DFT results

- amorphous HfO2 surface with F at an areal density of 6.7 atoms/nm², surface F atom (bonded to Hf; accepting an H bond from O; 1.5 Å below the adsorbate-free surface's top heavy atom) beside intact adsorbed acetic acid, θ = 0.84 nm⁻²: r2SCAN on r2SCAN+rVV10 geometries (remark: one small patch, and a learned potential made the glass; the surface is metastable, as it has a lower form; at best metastable, as a reacted form is lower; a bond of the surface opens) net Bader charge of the fluorine atom in the ground state -0.76 e, QTAIM charge of F in the presence of the core hole, including the hole's charge 0.01 e
- Mo2C [Pbcn], F migration by the interstitial mechanism, at the highest saddle for diffusion along [001], F next to 5 Mo and 2 C: r2SCAN F Bader charge -0.83 e, Bader atomic volume of fluorine 8.3 Å³